- Si0.5Ge0.5(100)-(2×1), with one Cl on each dimer atom, etch step (*Si)GeCl3 + Cl(g) → *Si• + GeCl4(g) (Cl• breaking the last Ge-Si back bond, from the Ge side; once the site has reacted with 2 Cl2), site with one Ge atom initially bonded to three Cl (2.17, 2.18, 2.19 Å) and one Si (2.53 Å), 1.22 nm² surface cell: rev-vdW-DF2//r2SCAN+rVV10 (remark: r2SCAN+rVV10 missed its lab check on barriers; a lower path may exist; includes the strain of a crowded layer; one random arrangement of the alloy; semilocal DFT tends to lower or remove radicals' barriers; without the halogen atom's spin-orbit coupling) ΔE_TS (relative to the separated reactants) -0.16 eV
- GaN (gallium nitride), substitutional Co impurity at the Ga site (Co_Ga), q = +2, n_def = 1 × 10²⁰ cm⁻³, no scattering by free carriers: r2SCAN + T-matrix and Boltzmann transport (remark: this method missed its lab check on dopants that give free carriers; the defect's scattering is probably a little low; the change in the bonds probably reaches beyond the atoms calculated) average phonon-defect scattering rate at 1 THz 0.0086 ns⁻¹, average phonon-defect scattering rate at 1.5 THz 0.056 ns⁻¹, average phonon-defect scattering rate at 2 THz 0.23 ns⁻¹, average phonon-defect scattering rate at 3 THz 2.0 ns⁻¹, average phonon-defect scattering rate at 4 THz 11 ns⁻¹, average phonon-defect scattering rate at 6 THz 53 ns⁻¹